a free-standing (100) film of 8 cation layers cut from tetragonal (P42/nmc) Hf0.5Zr0.5O2, indexed on a 3.6 × 3.6 × 5.2 Å cell, Hf and Zr in alternate planes, with 3 H2O taken up on each face per 37 Å² cell
functional: r²SCAN+rVV10
remark: not checked against measurements; it may have no barrier to the lower form; only metastable
spacing between cation layers 1 and 2 (counted from the surface, mean of both faces): 1.501 Å
spacing between cation layers 2 and 3 (counted from the surface, mean of both faces): 1.998 Å
spacing between cation layers 3 and 4 (counted from the surface, mean of both faces): 1.683 Å
spacing between cation layers 4 and 5 (counted from the surface, mean of both faces): 1.883 Å

freestanding ZrO2 membrane with (011) faces and 8 cation layers, derived from the polar oIII polymorph (Pca2_1), polar axis c, with 1 × (O replaced by 2 Cl) on each face per 38 Å² cell, faces named by its polarization as cut
functional: r²SCAN+rVV10
remark: not checked against measurements; the film left that phase as it relaxed, and what it became depends on the search
spacing between cation layers 1 and 2 (counted from the polarization's positive face): 1.526 Å
spacing between cation layers 2 and 3 (counted from the polarization's positive face): 1.967 Å
spacing between cation layers 3 and 4 (counted from the polarization's positive face): 1.716 Å
spacing between cation layers 4 and 5 (counted from the polarization's positive face): 1.872 Å
spacing between cation layers 5 and 6 (counted from the polarization's positive face): 1.716 Å
spacing between cation layers 6 and 7 (counted from the polarization's positive face): 1.966 Å

a free-standing (101) film of 4 cation layers cut from polar orthorhombic (Pca21) HfO2, polar axis c, with 3 H2O taken up on each face and 1 × (H⁺ taken off on the positive face and H⁺ added on the negative face) per 36 Å² cell
functional: r²SCAN+rVV10
remark: not checked against measurements
spacing between cation layers 1 and 2 (counted from the polarization's positive face): 1.679 Å
spacing between cation layers 2 and 3 (counted from the polarization's positive face): 1.874 Å
spacing between cation layers 3 and 4 (counted from the polarization's positive face): 1.784 Å